Calculated properties

rhombohedral ordered CdS₀.₆Se₀.₄ (112̄0) (R3m), 8.4 Å thick film; SCAN; valence band maximum below the vacuum level 6.1 eV
ScNbGa₂ intermetallic, (110)-oriented slab, ≈8 Å thick, Nb → Ta substitution at the outermost Nb sites; WC; electronic density of states near the Fermi level (within about 0.2 eV) 0.748 states/eV per atom
tetragonal BaAl₄ intermetallic (I4/mmm); r²SCAN; electronic density of states near the Fermi level (within about 0.2 eV) 0.243 states/eV per atom
Al2AsSb (P3m1), (11-20) surface, 4.2 Å film; GGA-PBEsol; CBM depth below vacuum 3.8 eV
monoclinic WTiMo₂Te₈ (tungsten titanium molybdenum telluride) (Cm), V_Te (q = 0) (site 3 of 4), 24-atom host supercell; rVV10; avg. 1NN radial relaxation around the defect (+ outward, − inward) -0.056 Å; displacement d_max of the most displaced host atom 0.077 Å
monoclinic ordered Ge₀.₅Si₂.₅N₄ (Pm), Ga_Si (site 3 of 5), 1 out of 10; GGA-PBEsol; theoretical maximum gap around the Fermi energy 3.741 eV; theoretical occupied-unoccupied gap 0.000 eV
tetragonal InGa₅Al₂P₈ (indium gallium aluminum phosphide) (I4̄); GFN1-xTB (tight binding); polycrystalline transverse sound velocity 3.203 km s⁻¹; Debye temperature from elastic constants 376.5 K
BaSrO2 (R-3m); r²SCAN; mean atomic volume 19 Å³ per atom